Calculated properties

Calculations on Pd6ZnAl in P4/mmm with r2SCAN yield an interband ε2 (0.5 eV) of 60, an interband ε2 (0.75 eV) of 44, an interband ε2 (1 eV) of 31, an interband ε2 (1.25 eV) of 20, an interband ε2 (1.5 eV) of 19 and an interband ε2 (2 eV) of 29.
With r2SCAN+rVV10 shifted to the HSE06 gap, we obtain for CH₈N₁₀ in P1̄ an onset of direct absorption at 1 per μm of 6.30 eV, a computed onset above band gap of 0.06 eV, an onset of direct absorption at 10 per μm of 7.36 eV, a direct absorption at 589 nm of 0.00 per μm and an efficiency of an ideal solar cell 0.5 μm thick by direct absorption of 0.0 %.
Calculations on SrAgScF6 in P-31c with r2SCAN yield an electron mass (in the ab plane) of 0.64 m_e and an electron mass (along c) of 0.71 m_e.
With r2SCAN+rVV10, we obtain for C₁₇H₁₂N₂O₃ in Cc a formation energy of -0.18 eV/atom.